{"compound": "Co3Fe", "space_group": "Pm-3m", "method": "r2SCAN", "remark": "doubtful: the cell and its end members may not have kept one structure", "ΔE_mix vs. Fm-3m Fe and Fm-3m Co [meV atom⁻¹]": -203.0}
{"compound": "Al2RhTa", "space_group": "P4/mmm", "system": "Hf-for-Ta substitution, sublattice concentration 1/8", "method": "vdW-DF2", "electronic density of states near the Fermi level (within about 0.4 eV) [states/eV per atom]": 0.340}
{"compound": "Mo2STe3", "space_group": "Pmn21", "method": "r2SCAN+rVV10+SOC", "volume per atom [A^3/atom]": 23.9}
{"compound": "Cd3Mg2Se2Te3", "space_group": "Imm2", "system": "(100) slab, thickness t = 6.7 Å", "method": "PBEsol", "remark": "doubtful: the cells may differ in a second way, such as a distortion that only some of them made, so their differences needn't come from the stated change", "calculated band gap Eg [eV]": 1.53}
{"compound": "V2Ti3N4", "space_group": "C2/m", "method": "PBEsol", "remark": "without LO-TO splitting", "highest optical phonon frequency at Γ [cm^-1]": 699}
{"compound": "AlAg2KF6", "space_group": "R-3", "method": "PBEsol", "calculated widest gap in the density of states around EF [eV]": 2.362, "calculated electronic gap between occupied and empty levels [eV]": 2.362}
{"compound": "Ni4SrO8", "space_group": "R-3m", "system": "S-for-O substitution (site 2 of 2), sublattice concentration 1/16", "method": "r2SCAN", "remark": "doubtful: the cells may differ in a second way, such as a distortion that only some of them made, so their differences needn't come from the stated change", "electronic density of states near the Fermi level (within about 0.4 eV) [states/eV per atom]": 0.417, "spin polarization near the Fermi level [%]": 67.76, "total spin moment per cell [Bohr magnetons]": 3.996, "largest local spin magnetic moment μ_spin [Bohr magnetons]": 1.417}
{"compound": "NiRhScSi3", "space_group": "C2/m", "system": "Ga-for-Si substitution (3-fold site), sublattice concentration 1/24", "method": "r2SCAN", "substitution energy [eV]": 0.18}
{"compound": "MnSeF", "space_group": "P3m1", "method": "rVV10", "elastic constant C12 [GPa]": 56.35, "elastic constant C13 [GPa]": 18.81, "elastic constant C33 [GPa]": 33.98, "elastic constant C44 [GPa]": 4.78, "largest local spin magnetic moment μ_spin [Bohr magnetons]": 3.787, "Voigt-Reuss-Hill Poisson ratio ν_VRH": 0.377}
{"compound": "Mn2MgCl6", "space_group": "C2/m", "system": "2D sheet, thickness 1 layer", "method": "vdW-DF2", "remark": "not the ground state", "formation energy [eV per atom]": -1.56}
{"compound": "tetragonal silicon disulfide", "system": "Pd-for-Si substitution, sublattice concentration 1/8", "method": "PBEsol", "total spin moment per cell [Bohr magnetons]": 2, "largest local spin magnetic moment μ_spin [Bohr magnetons]": 0.521}
{"compound": "ZnCd3S2Te2", "space_group": "Pm", "system": "neutral Cd vacancy (site 1 of 3), calculated in a cell of 32 atoms", "method": "LDA", "calculated widest gap in the density of states around EF [eV]": 0.679, "calculated electronic gap between occupied and empty levels [eV]": 0.000}